At the r2SCAN+rVV10 level, aluminum boron silicon oxide glass (Al₀.₅₄B₀.₂₆Si₀.₂O₁.₆) (remark: a learned potential made the glass) shows a harmonic heat capacity at 500 K of 1.05 J g⁻¹ K⁻¹ and a harmonic heat capacity at 600 K of 1.12 J g⁻¹ K⁻¹.
According to r2SCAN+rVV10, Sb-Te-Ge glass (38 at.% Te and 15 at.% Ge, balance Sb) (remark: a learned potential made the glass; this method failed its lab check; its conductivities tend to be low) has a κAF(600 K) of 0.163 W m⁻¹ K⁻¹.